Computed values

formula & symmetry & case & functional & remark & result \\
\hline
monoclinic CoCu$_2$Al$_4$ & C2/m & (110) facet, 7.9 Å film & LDA & - & density of states N(E) averaged over approximately E$_F$ ± 0.2 eV 0.534 states/eV per atom \\
orthorhombic W$_4$Mo$_4$Cr & Fmmm & (010) facet, 4.7 Å film & r²SCAN & - & density of states N(E) averaged over approximately E$_F$ ± 0.2 eV 0.845 states/eV per atom \\
hexagonal Zr$_2$VC & P6$_3$/mmc & (11$\bar{2}$0) facet, 6.4 Å film & r2SCAN+D3(BJ)-ATM & doubtful & density of states N(E) averaged over approximately E$_F$ ± 0.2 eV 0.597 states/eV per atom; spin polarisation in the vicinity of the Fermi level 26.47 %; largest local spin magnetic moment μ$_{spin}$ 2.539 Bohr magnetons \\
tetragonal RhAl$_8$ & I4/mmm & (100) facet, 16.8 Å film & GGA-PBEsol & - & density of states N(E) averaged over approximately E$_F$ ± 0.2 eV 0.469 states/eV per atom \\
tetragonal Mg$_3$Ge$_2$ & P4$_3$2$_1$2 & (100) facet, 10.6 Å film & HSE & - & density of states N(E) averaged over approximately E$_F$ ± 0.2 eV 0.176 states/eV per atom \\
Au3Ag2In4 & P3m1 & - & WC & doubtful & density of states N(E) averaged over approximately E$_F$ ± 0.2 eV 0.344 states/eV per atom \\
Pd$_3$In$_2$Sb & - & (110) film, about 12 Å thick (on the ordered crystal's own axes) & HSE & - & density of states N(E) averaged over approximately E$_F$ ± 0.2 eV 0.364 states/eV per atom \\
orthorhombic RuFeSi & Cmcm & (100) facet, 7.6 Å film & LDA & - & density of states N(E) averaged over approximately E$_F$ ± 0.2 eV 1.072 states/eV per atom; spin polarisation in the vicinity of the Fermi level -26.89 %; largest local spin magnetic moment μ$_{spin}$ 2.200 Bohr magnetons \\
tetragonal Zr$_3$Se$_2$ & I4/mmm & - & r²SCAN & - & density of states N(E) averaged over approximately E$_F$ ± 0.2 eV 0.304 states/eV per atom \\
orthorhombic ScZrGa$_4$ & Imm2 & (010) facet, 9.8 Å film & HSE & - & density of states N(E) averaged over approximately E$_F$ ± 0.2 eV 0.313 states/eV per atom \\
UNiSb2 & P4/nmm & (100) surface, 8.6 Å film & GGA-PBEsol & - & density of states N(E) averaged over approximately E$_F$ ± 0.2 eV 2.050 states/eV per atom; spin polarisation in the vicinity of the Fermi level 63.80 %; largest local spin magnetic moment μ$_{spin}$ 2.030 Bohr magnetons \\
rhombohedral ordered ScP$_{0.5}$As$_{0.5}$ & R$\bar{3}$m & (11$\bar{2}$0) facet, 5.6 Å film & GGA-PBEsol & - & density of states N(E) averaged over approximately E$_F$ ± 0.2 eV 0.472 states/eV per atom \\